| Compound | Symmetry | Functional | Remark | Result |
|---|---|---|---|---|
| tetragonal FrMgSb | P4/nmm | r²SCAN+rVV10 | - | electron band mass 0.33 mₑ |
| tetragonal YCo4As2 | P4_2/mnm | r2SCAN | - | Y-4d N(EF) per eV per Y atom 0.22; Co-3d N(EF) per eV per Co atom 0.88; As-4s N(EF) per eV per As atom 0.013; As-4p N(EF) per eV per As atom 0.22 |
| orthorhombic La2CoRh | Amm2 | r2SCAN | - | volume per atom 24 Å³/atom |
| trigonal BaLaPd2As2 | P-3m1 | r2SCAN | - | volume per atom 24 Å³/atom |
| Ca3Cu2Ga9 | Immm | r2SCAN | - | intensity reflection coefficient at 450 nm 61 %; intensity reflection coefficient at 550 nm 62 %; intensity reflection coefficient at 633 nm 63 %; intensity reflection coefficient at 650 nm 63 % |
| monoclinic Na2MgNiF6 | P2_1/c | r²SCAN+U | - | density of states effective mass for electrons 16 mₑ; conduction-band effective DOS at 300 K 1.5e+21 cm^-3; E(next same-spin CB) − E(lowest CB) 0.00 eV; mh 20 mₑ; hole density-of-states effective mass 17 mₑ; effective valence band density of states (300 K) 1.7e+21 cm^-3 |
| monoclinic BiPd2F8 | C2/m | HSE06 | - | calculated band-gap energy 0.0 eV |
| rhombohedral Zr2B | R-3m | r2SCAN | metallic, and in good metals electrons carry most of the heat | electronic thermal conductivity from the Wiedemann–Franz law at 300 K 17 W/(m·K); Pugh's ratio B/G 1.93; compressional wave velocity 5.80 km s⁻¹; shear sound velocity 3.21 km s⁻¹; average sound velocity 3.57 km s⁻¹; Debye temperature 414 K; κL,min 1.0 W/(m·K) |
| orthorhombic EuAl2Ge | Pnma | r2SCAN | - | avg. Bader vol. (Eu) 20.7 Å3; avg. Bader vol. (Al) 16.4 Å3; avg. Bader vol. (Ge) 32.8 Å3 |
| tetragonal Fe2CuAl | I4/mmm | r2SCAN | - | NN Cu–Al separation 2.50 Å; NN Fe–Fe separation 2.50 Å |
| rhombohedral SrCu2Zn | R-3m | r2SCAN | metallic, and in good metals electrons carry most of the heat | electronic thermal conductivity from the Wiedemann–Franz law at 300 K 68 W/(m·K); Pugh's ratio B/G 2.37; compressional wave velocity 3.97 km s⁻¹; shear sound velocity 2.06 km s⁻¹; average sound velocity 2.31 km s⁻¹; Debye temperature 251 K; κL,min 0.60 W/(m·K) |
| trigonal SrScGa2Al2 | P-3m1 | r2SCAN | - | formation energy per atom -0.5 eV atom⁻¹ |
| In4GaBi3 | C2/m | r²SCAN+rVV10 | - | NN In–Ga separation 2.86 Å; NN In–Bi separation 3.06 Å; NN Bi–Bi separation 3.20 Å; NN In–In separation 3.20 Å |
| monoclinic Ba3Pt2Sn4 | C2/m | r2SCAN | - | ρλ figure of merit along the worst transport axis 64.8 ×10⁻¹⁶ Ω m² |
| monoclinic NpH2F4 | P2/m | r²SCAN+rVV10 | - | electron effective mass along [010] 3.9 mₑ; effective electron mass in the a direction 17 mₑ |
| triclinic YbMnF6 | P-1 | r²SCAN+U | - | effective mass of holes at 7° to the ac-plane normal 1.4 mₑ; m*h (16° off [10−1]) 4.6 mₑ; m*h (20° off [101]) 6.2 mₑ |